Simulation summary

When gaseous TiCl4(NH3) (name: amminetetrachlorotitanium) is calculated with G0W0@ωB97X-D3(BJ)//ωB97X-D3(BJ) (remark: not checked against measurements), the binding energy of occupied level 13 (counted from the highest, with levels of like energy grouped) is 29.5 eV.
We ran G0W0@ωB97X-D3(BJ)//ωB97X-D3(BJ) on gaseous SiF(OMe)2 (name: fluorodimethoxosilicon) (remark: not checked against measurements) and found that its binding energy of occupied level 13 (counted from the highest, with levels of like energy grouped) is 17.1 eV, its binding energy of occupied level 14 (counted from the highest, with levels of like energy grouped) is 17.1 eV, its binding energy of occupied level 15 (counted from the highest, with levels of like energy grouped) is 18.6 eV, its binding energy of occupied level 16 (counted from the highest, with levels of like energy grouped) is 23.1 eV, its binding energy of occupied level 17 (counted from the highest, with levels of like energy grouped) is 31.4 eV and its binding energy of occupied level 18 (counted from the highest, with levels of like energy grouped) is 32.0 eV.
We ran G0W0@ωB97X-D3(BJ)//ωB97X-D3(BJ) on gaseous ZrCl4(OH2) (name: aquatetrachlorozirconium) (remark: not checked against measurements) and found that its binding energy of occupied level 13 (counted from the highest, with levels of like energy grouped) is 34.6 eV and its binding energy of occupied level 14 (counted from the highest, with levels of like energy grouped) is 38.8 eV.
We ran G0W0@ωB97X-D3(BJ)//ωB97X-D3(BJ) on gaseous YCl3(PMe3) (name: trichloro(trimethylphosphine)yttrium) (remark: not checked against measurements) and found that its binding energy of occupied level 13 (counted from the highest, with levels of like energy grouped) is 23.5 eV, its binding energy of occupied level 14 (counted from the highest, with levels of like energy grouped) is 23.5 eV, its binding energy of occupied level 15 (counted from the highest, with levels of like energy grouped) is 25.3 eV and its binding energy of occupied level 16 (counted from the highest, with levels of like energy grouped) is 32.7 eV.
When gaseous Al(tBu)2 (name: bis(tert-butyl)aluminium) is calculated with G0W0@ωB97X-D3(BJ)//ωB97X-D3(BJ) (remark: not checked against measurements), the binding energy of occupied level 13 (counted from the highest, with levels of like energy grouped) is 15.8 eV, the binding energy of occupied level 14 (counted from the highest, with levels of like energy grouped) is 17.9 eV, the binding energy of occupied level 15 (counted from the highest, with levels of like energy grouped) is 22.1 eV and the binding energy of occupied level 16 (counted from the highest, with levels of like energy grouped) is 24.9 eV.
We ran G0W0@ωB97X-D3(BJ)//ωB97X-D3(BJ) on gaseous CoF(CO)2 (name: dicarbonylfluorocobalt) (remark: not checked against measurements) and found that its binding energy of occupied level 13 (counted from the highest, with levels of like energy grouped) is 13.2 eV, its binding energy of occupied level 14 (counted from the highest, with levels of like energy grouped) is 13.6 eV, its binding energy of occupied level 15 (counted from the highest, with levels of like energy grouped) is 15.8 eV, its binding energy of occupied level 16 (counted from the highest, with levels of like energy grouped) is 16.2 eV, its binding energy of occupied level 17 (counted from the highest, with levels of like energy grouped) is 16.9 eV and its binding energy of occupied level 18 (counted from the highest, with levels of like energy grouped) is 17.1 eV.